When HfPdSb in Pnma is calculated with r²SCAN, the L* (CIELAB colour) is 74, the CIELAB red-green coordinate a* is 1, the CIELAB b* is 2 and the chroma (C*ab) is 2.

We ran r²SCAN on GaIn4Mg4 in I4/mmm and found that its bulk modulus K is 47 GPa.

When Ca2NaPuTe4 in P2/m is calculated with r2SCAN+rVV10 shifted to the HSE06 gap, the calculated absorption edge offset above Eg is 0.22 eV, the E_onset (direct absorption, α = 10/μm) is 3.03 eV, the α_dir(589 nm) is 3.6 per μm and the ideal solar cell efficiency for a 0.5 μm thick absorber with direct absorption only is 25.0 %.

When LiO8V3 in P21/m is calculated with r²SCAN, the me* along b is 0.88 m0 and the electron mass 23° off the [101] direction is 41 m0.

When AsCo2NSr in Cmcm is calculated with r²SCAN, the electric field gradient (EFG) Vzz at strontium nuclei is -5.26 ×10²¹ V/m², the asymmetry parameter η of the Sr EFG tensor is 0.63, the Sr quadrupolar coupling magnitude is 38.8 MHz, the highest ν_NQR(Sr) is 6.26 MHz, the electric field gradient (EFG) Vzz at cobalt nuclei is 4.11 ×10²¹ V/m² and the asymmetry parameter η of the Co EFG tensor is 0.08.

We ran r²SCAN on B2MoNiW in Imm2 and found that its number of electrons in occupied 5d states per W atom is 4.9, its centroid of the occupied W 5d PDOS (EF = 0) is -3.84 eV, its number of electrons in occupied 4d states per Mo atom is 5.2, its centroid of the occupied Mo 4d PDOS (EF = 0) is -3.65 eV, its number of electrons in occupied 3d states per Ni atom is 8.7 and its centroid of the occupied Ni 3d PDOS (EF = 0) is -2.98 eV.

We ran r²SCAN on O8Se2TbV in P21/m and found that its me* along b is 0.92 m0.

When cubic AgBr6Cs2Sb is calculated with r2SCAN+rVV10, the volume per atom is 34.5 Å³/atom.

When Ag2CoCuO4 in P2/m is calculated with r2SCAN+U, the minimum cobalt–oxygen bond distance d_min is 1.91 Å, the minimum copper–oxygen bond distance d_min is 1.97 Å and the minimum silver–oxygen bond distance d_min is 2.08 Å.

When AgIn5Sr2 in Cmcm is calculated with r²SCAN, the average net Bader charge per Sr atom is 1.37 e, the average net Bader charge per Ag atom is -0.84 e and the average net Bader charge per In atom is -0.38 e.

We ran r2SCAN+rVV10 shifted to the HSE06 gap on Ho2NdRb3Te6 in C2/m and found that its refractive index along c* at a wavelength of 589 nm is 2.57, its nb(589 nm) is 2.86 and its RI at 589 nm (along a) is 2.86.

When Ga2InLaPt in P4/nmm is calculated with r²SCAN, the number of electrons in occupied 4p states per Ga atom is 2.1 and the centroid of the occupied Ga 4p PDOS (EF = 0) is -3.07 eV.

We ran r²SCAN on L12 Pt3Y and found that its L* (CIELAB colour) is 81, its CIELAB red-green coordinate a* is -4, its CIELAB b* is -8 and its chroma (C*ab) is 9.

When C12H32CaO19 in C2 is calculated with r2SCAN+rVV10, the energy separation between the two highest valence bands is 0.01 eV.

When Al4Au3SiSr2 in P-4m2 is calculated with r²SCAN, the formation energy from the elements is -0.60 eV/atom.

We ran HSE06 on O6PmPtRa2 in Fm-3m (remark: 4f moments left out) and found that its largest magnitude of the magnetisation integrated over one Pt-centred atomic sphere is 0.35 μ_B.